Calculated properties

formula, case, functional, remark, result
amorphous oxide with a metal composition of In:Ga:Zn = 1:1:2, "O atom (bonded to 1 In and 3 Zn; 3.04 Å from the defect) at an O vacancy holding two H (charge +2; as one H on metal and a hydroxyl; the missing O was bonded to 2 In and 2 Zn; nearest metals Zn at 1.8 Å, In at 2.1 Å, In at 2.4 Å, Zn at 3.0 Å and Ga at 3.4 Å)", r2SCAN meta-GGA, "not checked against measurements; a learned potential made the glass; without the cell's charged background, about 0.2 eV higher per unit of positive charge; with the core hole its sign may differ", initial-state ΔBE(O 1s) vs. the O mean in the defect-free film 0.36 eV; initial-state oxygen 1s core-electron binding energy minus that of the same atom without the defect -0.06 eV
"dissociative electron ionisation of an isolated SnH3Br molecule giving neutral SnH3, Br⁺ and 2 outgoing electrons", -, CCSD(T)//ωB97X-D3(BJ), not checked against measurements, thermochemical threshold at 0 K 15.05 eV